| Crystal | Case | Method | Remark | ΔE_ads, reactive, from the gas phase (exothermic < 0) [eV] |
|---|---|---|---|---|
| N2O adsorbed on the bare (0001) facet of Ti | coverage 0.84 per nm², reacted: split into N2 (on Ti) and O (on Ti), 1 N-O bond opened | r²SCAN+rVV10 | this method missed its lab check; the slab's magnetism is unchecked; the slab's magnetism is probably much exaggerated; other products may be lower | -10.37 |
| SiHCl3 on clean anatase TiO2(101) | coverage 0.86 per nm², reacted: split into SiHCl2 (on O and Ti) and Cl (on Ti), 1 Si-Cl bond opened | RPBE-D3//r²SCAN+rVV10 | not checked against measurements; other products may be lower | -1.30 |
| MoO2Cl2 adsorbed on Si(100)-(2×1), with one H on each dimer atom | coverage 0.85 per nm², reacted: split into MoOHCl2 (with H from the surface, on Si) and O (on Si), 1 Mo-O bond opened | rev-vdW-DF2//r²SCAN+rVV10 | not checked against measurements; other products may be lower | -1.17 |
| CF3 adsorbate on non-crystalline SiO2 with an areal density of 4.1 OH groups per nm² | coverage 0.69 per nm², reacted: split into CF2 (on O) and F (on Si), 1 C-F bond opened | rev-vdW-DF2//r²SCAN+rVV10 | the same calculation in r2SCAN+rVV10 missed its lab check; one small patch, and a learned potential made the glass; the surface is metastable, as it has a lower form; other products may be lower | -1.36 |